First-principles data

| formula | space group | case | functional | remark | result | observed |
|---|---|---|---|---|---|---|
| Ni2PtSi4 | C2/m | (201) surface, no spin | r2SCAN meta-GGA | - | E_vac − E_F 4.9 eV | - |
| BaMnB2O5 | P2_1/c, monoclinic | neutral oxygen vacancy | r2SCAN meta-GGA | - | vacancy-induced change in total magnetic moment 0.00 μ_B | - |
| Sr-åkermanite (Sr2MgSi2O7) | P-421m | - | G0W0 from r2SCAN (with r2SCAN's spin-orbit coupling added) | - | theoretical G0W0+SOC direct band gap 8.06 eV; theoretical difference between the direct and fundamental band gaps (G0W0+SOC) 0.33 eV | - |
| LaNi4Cu | P-6m2 | (10-10) surface | r2SCAN meta-GGA | - | surface energy γ 1.7 J m⁻² | - |
| Zn3TeSe2 | Cc, monoclinic | iron in an interstitial position | r2SCAN+rVV10, against HSE06's band edges | - | donor CTL below the CB minimum 0.22 eV; energy separation between the deepest defect level and the nearest band edge 0.56 eV | - |
| Y2MoO6 | C2/c, monoclinic | tantalum in an interstitial position | the study of a defect (r2SCAN, against HSE06's band edges, with one trapped carrier's self-interaction removed) | - | defect formation enthalpy at mid-gap E_F under the growth conditions most favourable to the defect 1.48 eV; formation energy of the interstitial with the Fermi level at midgap, referenced to the pure element -3.25 eV | - |
| Si24OSe47 | P1 | - | rev-vdW-DF2 | - | volume per atom 28 Å3/atom | - |
| MgCr2O4 (magnesium chromite) | Fd-3m, cubic | - | r2SCAN+U | - | enthalpy of formation -2.6 eV per atom | formation enthalpy = -1783.6 kJ/mol (picrochromite, 298.15 K) |
| Mg2ZnO3 | P-3m1 | - | r2SCAN+U | - | enthalpy of formation -2.6 eV per atom | - |
| Pd3Se4 | R-3m, rhombohedral | - | r2SCAN+rVV10 | - | enthalpy of formation -0.3 eV per atom | - |
| NdCoAl4 | Pmma, orthorhombic | - | r2SCAN meta-GGA | - | bulk modulus K 98 GPa | - |
| (112) YZr2N3 surface | I4/mmm, tetragonal | - | GGA-PBEsol | - | surface energy γ 1.8 J m⁻² | - |
| NbSe7F48 | R-3, rhombohedral | - | HSE06+D3 | the magnetic order is undecided | highest magnetic moment on any atom 0.17 μ_B; magnetisation μ_0M 0.01 T | - |
| RbCo3O6 | C2/m, monoclinic | - | r2SCAN meta-GGA | - | modulus of rigidity (G) 34 GPa; modulus of elasticity in tension 89 GPa | - |
| V3B2 | P4/mbm, tetragonal | - | GGA-PBEsol | - | magnetization M 0.0 Bohr magnetons per atom | - |
| (210) C15 ZrFe2 surface | Fd-3m, cubic | - | r2SCAN meta-GGA | - | E_vac − E_F 3.6 eV | - |
| dolomite-type barium titanium borate | R-3, rhombohedral | - | r2SCAN meta-GGA | - | bulk modulus K 106 GPa | - |
| BaAs2Se4 | P2_1/c, monoclinic | - | r2SCAN+rVV10 | - | mass density 5.15 g/cm^3; E_compound − E_competing phases 10 meV atom⁻¹; cohesion energy 3.56 eV per atom | - |
| MgZn3Te4 | P-43m, cubic | - | r2SCAN+rVV10 | - | volume per atom 29 Å3/atom | - |
| Ti32C24N8F | Cm, monoclinic | spin polarization neglected | r2SCAN meta-GGA | - | volume per atom 10 Å3/atom | - |
| Ac3SnSe2 | C2/c, monoclinic | - | r2SCAN+rVV10 | - | minimum site-exchange energy of two unlike atoms 7.80 eV | - |
| KNaCdP2O7 | P2_1/c, monoclinic | - | r2SCAN meta-GGA | - | mass density 3.25 g/cm^3; E_compound − E_competing phases 23 meV atom⁻¹; cohesion energy 4.76 eV per atom | - |
| LiLa(CN2)2 | P2_1/m, monoclinic | - | HSE06 hybrid DFT | - | enthalpy of formation -0.8 eV per atom | - |
| Cu3Sn | P63/mmc | (0001) surface | r2SCAN meta-GGA | - | surface energy γ 1.0 J m⁻² | - |
| Hf4BN3 | R-3m, rhombohedral | - | r2SCAN meta-GGA | - | enthalpy of formation -1.6 eV per atom | - |
| AgCuIn2Sn2S8 | Imm2, orthorhombic | - | r2SCAN meta-GGA | - | mass density 4.88 g/cm^3; E_compound − E_competing phases 9 meV atom⁻¹; cohesion energy 3.55 eV per atom | - |
| La2OSeF2 | R-3m, rhombohedral | - | HSE06 hybrid DFT | - | theoretical VBM–CBM gap 3.8 eV | - |
| RbB6 (rubidium hexaboride) | Pm-3m, cubic | (100) slab | r2SCAN meta-GGA | - | E_vac − E_F 1.5 eV | - |
| (30-31) HoMgCd surface | P-62m, hexagonal | - | r2SCAN meta-GGA | - | E_vac − E_F 3.5 eV | - |
| NaMgSb | P4/nmm | - | r2SCAN meta-GGA | - | magnetization M 0.0 Bohr magnetons per atom | - |
| Ba3(AsO4)2 (barium arsenate) | R-3m, rhombohedral | - | the RPA on the bulk modulus (on r2SCAN's orbitals) | - | RPA bulk modulus 82 GPa | - |
| HfTi2C2 | R-3m | interstitial B | r2SCAN meta-GGA | - | B–host binding energy for a single guest atom 1.29 eV; relaxation volume of one B interstitial 1.4 Å^3; ΔM_tot of the cell on adding one B atom 2.25 μ_B | - |